Simulation summary

Compound, Space group, Method, Elastic-constant Debye temperature T_D [K]
Nb3Cr, C2/m, DFT (r2SCAN), 282.8